When silicon substituting for oxygen in rutile SnO2 [P4_2/mnm, #136] is calculated with G0W0@r2SCAN + r2SCAN relaxation energies (remark: an unsure finite-size correction; the host's gap may be too narrow; the carriers probably lie mostly on the host's atoms; not converged with the cell's size; not checked against measurements), the transition level above valence band (+6/+4) is 1.41 eV.
We ran DD-RSH-CAM on Fe on Si's site in beta-Si3N4 [P63/m] (remark: less sure for a partly filled d or f shell; a charge may not be stable; this method missed its lab check) and found that its transition level above valence band (+1/0) is 0.40 eV and its transition level below conduction band (+1/0) is 6.49 eV.
When rhodium substituting for hafnium in monoclinic HfO2 (total spin moment of 1 μB in the -4 charge state and 0 μB in the -5 charge state) is calculated with HSE06 (remark: one charge is never the lowest (negative U)), the transition level above valence band (-4/-5) is 5.06 eV and the transition level below conduction band (-4/-5) is 0.66 eV.
We ran G0W0@r2SCAN + r2SCAN relaxation energies on La on C's site in 4H-SiC [P63mc] (on the 2b site with 4 Si neighbours at a mean 1.88 Å) (remark: less sure for a partly filled d or f shell; a charge may not be stable; an unsure finite-size correction; the host's gap may be too narrow; not converged with the cell's size; not checked against measurements) and found that its transition level above valence band (+5/+4) is 0.23 eV.
We ran r2SCAN with HSE06 band edges + a hydrogenic model with r2SCAN's band mass on scandium substituting for zinc in ZnO (remark: less sure for a partly filled d or f shell; the host's gap may be too narrow; this method missed its lab check) and found that its transition level above valence band (+1/0) is 2.51 eV and its transition level below conduction band (+1/0) is 0.03 eV.
When hydrogen substituting for tellurium in tellurantimony (Sb2Te3) (at the 6c position, 3 × Sb at ⟨d⟩ = 3.00 Å) is calculated with r2SCAN+rVV10 with HSE06 band edges (remark: an unsure finite-size correction; a lower state may be missing; spin-orbit coupling matters here, and is left out; a charge may not be stable; this method missed its lab check), the transition level above valence band (+1/-1) is 0.22 eV and the transition level below conduction band (+1/-1) is 0.21 eV.
When silver substituting for titanium in rutile (TiO2) is calculated with DD-RSH-CAM (remark: less sure for a partly filled d or f shell; a charge may not be stable), the transition level above valence band (+1/0) is 0.73 eV, the transition level below conduction band (+1/0) is 3.34 eV, the transition level above valence band (0/-1) is 0.83 eV and the transition level below conduction band (0/-1) is 3.24 eV.
We ran DD-RSH-CAM on Pd on In's site in bixbyite In2O3 [Ia-3] (on the 8a site with 6 O neighbours at a mean 2.18 Å) (remark: less sure for a partly filled d or f shell; the host's gap may be too wide) and found that its transition level above valence band (+1/0) is 2.72 eV and its transition level below conduction band (+1/0) is 0.95 eV.